Calculated properties

Sn on the Sb site (Sn_Sb) in Ti₂PSb [P6₃/mmc, hexagonal] (sublattice concentration 1/8) was studied in PBEsol, where its DOS near E_F (about ±0.4 eV) equals 0.538 states/eV per atom. Within r2SCAN, Hf2Rh2In [P4/mbm] is found to have an a of 7.581 angstrom, a cell length c of 3.193 angstrom, a ρ of 12.26 g/cm³, an avg. NN distance r_NN of 2.763 angstrom and a shortest interatomic contact of 2.714 angstrom. In₂HfSiO₇ [Cm, monoclinic] was studied in HSE06, where its calculated band gap equals 4.4 eV. A neutral O monovacancy (V_O) (site 3 of 4) in kaliochalcite (KH₃Cu₂S₂O₁₀) (simulation box of 36 atoms) was studied in r2SCAN, where its average outward movement of the atoms coordinating the defect site equals -0.149 angstrom and its maximum displacement of a host atom from its unrelaxed position equals 0.227 angstrom. Within PBEsol+DMFT, the (100) surface of Nb4WGe3 [I4/mcm] (10.0 Å film) is found to have a calculated band gap of 0.0 eV. A neutral Hf vacancy in HfZnGa6 [P4/mmm] (32-atom cell) was studied in PBEsol, where its average outward movement of the atoms coordinating the defect site equals -0.097 angstrom and its maximum displacement of a host atom from its unrelaxed position equals 0.150 angstrom. Sn on the Pb site (Sn_Pb) (site 3 of 3) in Pb₄Hf₃TiO₁₂ [Pm, monoclinic] (sublattice concentration 1/8) was studied in PBEsol, where its substitution energy equals 0.1 eV. Within PBEsol, Zr6RuIn2 [P-62m] is found to have a K_0 of 110 GPa. Within r2SCAN, the FePd₃Au (0 0 1) surface [C2/c, monoclinic] (9.0 Å thick) is found to have a net spin moment of 0.8 μB per atom. Within rMS-RPBEl, In₃Al₂N₂P₃ [R3m, rhombohedral] (remark: doubtful: it includes the strain energy of another functional's geometry) is found to have a formation enthalpy of -0.2 eV atom⁻¹. C substituting for O in RuO2 [P42/mnm] (1 in 16) was studied in r2SCAN, where its DOS near E_F (about ±0.4 eV) equals 0.610 states/eV per atom. Within PET-OMat-S (machine-learned potential), Pt on the Au site (Pt_Au) (site 1 of 3) in AuSnSb [R3, rhombohedral] (sublattice concentration 1/12) is found to have a substitution energy of -0.8 eV.